- tetragonal CaB2S4 [I-4]: r2SCAN meta-GGA ρ 2.53 g/cm^3, E_hull (compound itself excluded from the hull) 59 meV per atom, E_coh 4.75 eV atom⁻¹
- monazite-type CaSO4 [P21/c]: r2SCAN meta-GGA heat of formation -2.36 eV atom⁻¹ [observed: CaSO4 (anhydrous, Cmcm): formation enthalpy -1432.7 kJ/mol, or -2.4748 eV/atom (298 K)]
- Au4Br3Cl [Imm2]: HSE06 hybrid DFT theoretical smallest valence-to-conduction band separation at the same k-point 2.55 eV
- CsSc(SH)4 [I-4]: QSGW QSGW direct band gap 6.79 eV
- ZrTa6B4C5 [R-3m]: a learned potential, Reuss's bound at 300 K, on a structure that the potential relaxed and DFT didn't Reuss bulk modulus at 300 K from a machine-learning interatomic potential 306.3 GPa
- triclinic CaCoMnO5 [P-1]: r2SCAN+U largest atomic magnetic moment 2.55 μ_B, net magnetization 0.00 T, magnetic energy difference ΔE = E_other − E_FM (lowest-energy other order) -20 meV per magnetic atom
- LuBiO3 [R3c]: HSE06 hybrid DFT theoretical smallest valence-to-conduction band separation at the same k-point 4.38 eV
- hexagonal CaRu3B2 [P6/mmm]: r2SCAN meta-GGA (remark: the magnetic order is undecided) magnetic moment 0.27 μ_B/atom
- cubic HgSc2Se4 [Fd-3m]: TASK theoretical TASK lowest direct band gap minus fundamental band gap 0.00 eV
- cubic K2UTaO6 [Fm-3m]: r2SCAN meta-GGA heat of formation -3.06 eV atom⁻¹
- NaTlGa2Se4 [I422]: r2SCAN+rVV10 theoretical E_g 2.38 eV
- NiMnAl2O6 [R-3]: r2SCAN+U (remark: the magnetic order is undecided) magnetic moment 0.00 μ_B/atom
- Cs3Cd2ZnAs3 [P-62m]: HSEsol theoretical E_g 0.65 eV
- hexagonal YCo3Si2 [P6/mmm]: DFT (PBE) cell volume per atom 13.7 Å³/atom
- trigonal RbPd3Te6 [P-31m]: the learned potential PET-MAD, at its own relaxed structure and not DFT's MLIP equilibrium volume V_0 36.01 Å³/atom, E_form (relaxed and evaluated with an ML potential) -0.449 eV atom⁻¹, MLIP E_hull (MLIP-relaxed structure) 65 meV per atom
- monoclinic Na6Mn5Te8 [C2]: a learned potential, which relaxed it where DFT didn't MLIP equilibrium volume V_0 31.09 Å³/atom, E_form (relaxed and evaluated with an ML potential) -0.792 eV atom⁻¹, MLIP E_hull (MLIP-relaxed structure) 53 meV per atom